Calculated properties

Within PBEsol ΔSCF on r²SCAN+rVV10 geometries, a surface O atom (bonded to H and Zr, and to In of the adsorbate; accepting an H bond from O; 0.3 Å below the adsorbate-free surface's top heavy atom) beside the adsorbed product of the step O-H* + InMe3 → O-InMe2* + CH4 on hydroxylated monoclinic ZrO2(-111), with 2.3 terminal OH, 2.3 bridging OH and 2.3 H2O per nm² (coverage 0.75 per nm²) (remark: its lab check passed, but had no case like this; the product may have lower forms) is found to have an O 1s binding energy (referenced to the vacuum level of the adsorbate-free surface, calibrated to one measured line) of 536.30 eV and an O 1s core-level shift with respect to the substrate line of 1.65 eV.

An O atom (in C5H7O2; bonded to C, and to Si of the surface; one of 2 alike) of reacted acetylacetone (enol) (split into C5H7O2 (on Si) and H (on N)) on bare β-Si3N4(10-10) (coverage 0.76 per nm²) was studied in r²SCAN ΔSCF on r²SCAN+rVV10 geometries (remark: its lab check passed, but had no case like this; other products may be lower; less sure, as electrons probably drifted into a level that the hole pulls down), where its O 1s binding energy (referenced to the vacuum level of the adsorbate-free surface, calibrated to one measured line) equals 539.08 eV.

Within PBEsol ΔSCF on r²SCAN+rVV10 geometries, an O atom (in C5O5W; bonded to C; O-C 1.14 Å; one of 2 alike) of the adsorbed product of the step W(CO)6 → W(CO)5* + CO on hydroxylated m-HfO₂(-111) with terminal and bridging OH coverages of 2.3 and 2.3 nm⁻² (adsorbed at an areal density of 0.76/nm²) (remark: its lab check passed, but had no case like this; the product may have lower forms) is found to have an O 1s binding energy (referenced to the vacuum level of the adsorbate-free surface, calibrated to one measured line) of 538.48 eV and an O 1s core-level shift with respect to the substrate line of 3.13 eV.

Within HSE06 ΔSCF on r²SCAN+rVV10 geometries, a surface O atom (bonded to H and Al, and to Si of the adsorbate; donating an H bond to Cl; 0.2 Å above the adsorbate-free surface's top heavy atom) beside reacted SiCl4 (split into Cl3Si (on O) and Cl (on Al)) on hydroxylated α-Al2O3(1-102), with 4.1 terminal OH and 4.1 bridging OH per nm² (coverage 0.82 per nm²) (remark: its lab check passed, but had no case like this; other products may be lower) is found to have an O 1s binding energy (referenced to the vacuum level of the adsorbate-free surface, calibrated to one measured line) of 538.56 eV and an O 1s core-level shift with respect to the substrate line of 2.80 eV.

A surface O atom (bonded to 2 H and Ta; donating an H bond to Cl, donating an H bond to O; 1.1 Å below the adsorbate-free surface's top heavy atom) beside reacted SiMe3Cl (split into C3H9Si (on O) and Cl (with no bond to the surface)) on amorphous Ta2O5 with 4.7 OH per nm² (coverage 0.79 per nm²) was studied in HSE06 ΔSCF on r²SCAN+rVV10 geometries (remark: its lab check passed, but had no case like this; one small patch, and a learned potential made the glass; the surface is metastable, as it has a lower form; other products may be lower), where its O 1s binding energy (referenced to the vacuum level of the adsorbate-free surface, calibrated to one measured line) equals 537.57 eV and its O 1s core-level shift with respect to the substrate line equals 2.26 eV.

A surface O atom (bonded to H and Si, and to Hf of the adsorbate; donating an H bond to O; 3.8 Å below the adsorbate-free surface's top heavy atom) beside reacted Hf(OMe)4 (turned into C4H13HfO4 (with H from the slab, on O)) on amorphous SiO2 with 2.1 OSiMe3 and 2.1 OH per nm² (coverage 0.69 per nm²) was studied in PBEsol ΔSCF on r²SCAN+rVV10 geometries (remark: its lab check passed, but had no case like this; one small patch, and a learned potential made the glass; the surface is metastable, as it has a lower form; other products may be lower), where its O 1s binding energy (referenced to the vacuum level of the adsorbate-free surface, calibrated to one measured line) equals 538.29 eV and its O 1s core-level shift with respect to the substrate line equals 0.74 eV.

A surface O atom (bonded to H and 2 Zn; 1.8 Å below the adsorbate-free surface's top heavy atom) beside reacted HCl (split into Cl (on Zn) and H (on O)) on fluorinated wurtzite ZnO(10-10), with 11.9 F per nm² (coverage 0.75 per nm²) was studied in PBEsol ΔSCF on r²SCAN+rVV10 geometries (remark: its lab check passed, but had no case like this; the surface is metastable, as it has a lower form; other products may be lower), where its O 1s binding energy (referenced to the vacuum level of the adsorbate-free surface, calibrated to one measured line) equals 538.95 eV and its O 1s core-level shift with respect to the substrate line equals 1.76 eV.